Q: What does SevenNet-0 (machine-learned potential) give for trigonal F6KLiPt (space group P312)?
A: The E_f is -2.12 eV/atom.